Ta-Pt compound TaPt2 (space group I4/mmm) by HISS+SOC => N(E) within ~0.2 eV of EF 0.279 states/eV per atom, average Fermi velocity 6.490 10⁵ m/s